| Crystal | Symmetry | System | Functional | Remark | Result |
|---|---|---|---|---|---|
| TiVSe<sub>2</sub>Te<sub>2</sub> | - | two-dimensional structure, -1% biaxial strain in its plane | DFT (LDA) | - | N(E) within ~0.2 eV of E<sub>F</sub> 0.726 states/eV per atom; electron spin polarization in an energy window around E<sub>F</sub> 24.65 %; largest atomic spin magnetic moment 0.665 Bohr magnetons |
| cubic MoC | Fm-3m | - | PW91 | - | N(E) within ~0.2 eV of E<sub>F</sub> 0.654 states/eV per atom; average v<sub>F</sub> 5.666 10⁵ m/s |
| TiTaSiGe | Pmmm | - | PW91 | - | N(E) within ~0.2 eV of E<sub>F</sub> 0.480 states/eV per atom |
| Sn<sub>3</sub>Ge<sub>2</sub> | R-3m | on the lattice of Pb3Ge2 | DFT (LDA) | - | N(E) within ~0.2 eV of E<sub>F</sub> 0.518 states/eV per atom |
| Mg<sub>2</sub>SnCdO<sub>4</sub> | P4/mmm | - | AM05 | - | N(E) within ~0.2 eV of E<sub>F</sub> 0.104 states/eV per atom |
| AlB2-type LuB<sub>2</sub> | P6/mmm | -0.5% biaxial strain in the (0001) plane | AM05 | - | N(E) within ~0.2 eV of E<sub>F</sub> 0.298 states/eV per atom; average v<sub>F</sub> 6.883 10⁵ m/s |
| TaW3 | Fm-3m | - | DFT-PBE | - | N(E) within ~0.2 eV of E<sub>F</sub> 0.380 states/eV per atom; average v<sub>F</sub> 7.940 10⁵ m/s |
| FeTe | - | two-dimensional structure | DFT-r2SCAN | doubtful | N(E) within ~0.2 eV of E<sub>F</sub> 0.557 states/eV per atom; electron spin polarization in an energy window around E<sub>F</sub> 45.70 % |